## clean, 2×1-reconstructed (001) face of silicon, band of the scissor of GeH2 bonded to two Ge (mixed with the scissor of GeH2 bonded to Ge; one mode per cell) at the reacting site after the step Ge2H6(g) → Ge2H5* + H* (at neighbouring atoms of two dimers in one row (bare Si and bare Ge)), lateral cell size 2.4 nm²
r2SCAN+rVV10 results
remark: the product may have lower forms
band position (harmonic approximation): 842 cm⁻¹
harmonic wavenumber with deuterium substituted for hydrogen: 601 cm⁻¹

## (101) surface of α-cristobalite SiO2 with 4.9 Q³ silanols/nm², band of the O-H stretch of hydrogen-bonded OH bonded to Si (one mode per cell) at the reacting site before the step O-HfCl3* + N2H4 → O-HfCl2(NHNH2)* + HCl (earlier: HfCl4 binds at O-H and loses Cl as HCl), lateral cell size 1.6 nm²
r2SCAN+rVV10 results
remark: such values missed their lab check in r2SCAN+rVV10
band position (harmonic approximation): 3634 cm⁻¹
harmonic wavenumber with deuterium substituted for hydrogen: 2647 cm⁻¹

## β-Si3N4(0001) with 6.0 NH2 and 6.0 NH per nm², band of the N-H stretch of hydrogen-bonded NH2 bonded to Hf and Si (the higher in wavenumber of 2 such; one mode per cell) at the reacting site before the step N-HfCl2(NH2)* + NH3 → N-HfCl(NH2)2* + HCl (earlier: HfCl4 binds at N-H and loses Cl as HCl, then NH3 replaces the grafted group's Cl with NH2, releasing HCl), 1.5 nm² cell
rev-vdW-DF2 results
remark: such values missed their lab check in r2SCAN+rVV10
band position (harmonic approximation): 3247 cm⁻¹

## (-111) facet of monoclinic HfO2 hydroxylated to 2.3 terminal and 2.3 bridging OH sites per nm², gain peak (mostly the scissor of CH2 bonded to Al and C) in the infrared difference spectrum (after less before, reacting groups only, field normal to the surface, 20 cm-1 line width) of the step O-H* + AlEt3 → O-AlEt2* + C2H6, lateral cell size 1.3 nm²
r2SCAN+rVV10 results
remark: such values missed their lab check in r2SCAN+rVV10; the product may have lower forms
band position (harmonic approximation): 1434 cm⁻¹

## clean Mo(110) surface, band of the antisymmetric N-C stretch of CH3 bonded to N (mixed with the rock of CH3 bonded to N; one mode per cell) at the reacting site before the step NMe2* → NMe* + CH3* (earlier: NMe2 is adsorbed alone), lateral cell size 1.1 nm²
PBEsol results
remark: such values missed their lab check in r2SCAN+rVV10
band position (harmonic approximation): 1100 cm⁻¹

## clean Ru(0001) surface, band of the Zn-C stretch of CH2 bonded to C and Zn (one mode per cell) at the reacting site before the step ZnEt* → Zn* + Et* (earlier: ZnEt2 dissociates at its bond to Et), lateral cell size 1.0 nm²
PBEsol results
remark: such values missed their lab check in r2SCAN+rVV10
band position (harmonic approximation): 503 cm⁻¹